crystal & symmetry & system & functional & remark & result \\
\hline
Sr4Zr3TiO12 & P-1 & Al on Ti's site, in the growth that favours it most & r2SCAN with HSE06 band edges & further charges may be stable & defect formation enthalpy with the Fermi energy at midgap 0.18 eV \\
Co9HfTa2 & No. 166 & - & r2SCAN + spin-orbit coupling & - & μ_orb of Hf (spins ∥ c) -0.036 μB; hafnium orbital moment m_orb for S ∥ a -0.047 μB \\
Au2Ba5Rh & No. 55 & - & DFT (r2SCAN) & - & Vzz at the Au nucleus -11.0 ×10²¹ V/m²; quadrupole asymmetry parameter for gold 0.38; absolute value of the nuclear quadrupole coupling constant of gold 145 MHz; highest-frequency Au NQR line 74.3 MHz \\
O8P2SrZr & No. 2 & antisite Zr on the Sr sublattice (ZrSr) & DD-RSH-CAM & further charges may be stable & E_CBM - E(+/0) 1.48 eV \\
amorphous Fe75B15Hf10 & - & - & DFT (r2SCAN) & a learned potential made the glass; the density missed its lab check & modulus of elasticity 134.727 GPa; mean coordination by solid-angle shells 12.190; mean bond length by solid-angle shells 2.564 Å \\
RaFeCm2S5 & No. 108 & - & DFT (r2SCAN) & - & Fe magnetic moment -3.20 μB; site-projected magnetic moment of curium 6.67 μB \\
Hg2I6Rb2Th & No. 12 & - & r2SCAN+rVV10 & - & Vzz at the Hg nucleus 4.60 ×10²¹ V/m²; quadrupole asymmetry parameter for mercury 0.44 \\
Er/GaN(10-10) interface & - & - & DFT (r2SCAN) & - & interfacial energy γ -2.77 J/m^2 \\
aluminium arsenate (AlAsO4) & No. 82 & 600 K & DFT (r2SCAN) & - & percentage share of four-phonon interactions in the scattering of heat-conducting phonons 11; percentage of lattice thermal conductivity from wave-like tunnelling 5 \\
AlBa3Fe2O9 & No. 164 & - & DFT (r2SCAN) & - & Curie temperature (Tc) 290 K; spin-wave stiffness constant D 175 meV Å²; magnetic exchange stiffness (Aex) 2.9 pJ/m \\
Ba4HgI5 & No. 71 & - & r2SCAN+rVV10 & - & Vzz at the Hg nucleus -3.64 ×10²¹ V/m²; quadrupole asymmetry parameter for mercury 0.40; absolute value of the nuclear quadrupole coupling constant of mercury 34.0 MHz; highest-frequency Hg NQR line 17.5 MHz \\
Ag3AuLa2Sn4 & No. 115 & 197Au Mössbauer spectrum & DFT (r2SCAN) & - & quadrupolar splitting for Au -0.81 mm/s; Vzz at the Au nucleus -7.61 ×10²¹ V/m²; quadrupole asymmetry parameter for gold 0.00 \\
CsTbS2 & R-3m & holes & r2SCAN + spin-orbit coupling & - & peak relaxation-time-normalized power factor at 300 K 10 ×10¹⁰ W/(m K² s) \\
La3AgSnS7 & P63 & electrons & HSE06 + spin-orbit coupling & - & Seebeck coefficient (1e+21 cm⁻³ doping, 600 K) -107 μV K⁻¹ \\
Ga6IrLa & No. 123 & 193Ir Mössbauer spectrum & DFT (r2SCAN) & - & quadrupolar splitting for Ir 0.93 mm/s; Vzz at the Ir nucleus 6.03 ×10²¹ V/m²; quadrupole asymmetry parameter for iridium 0.00 \\
1L-Cu2WS4/1L-Bi2Se3 & - & - & r2SCAN+rVV10 & - & interfacial dipole -0.026 eV \\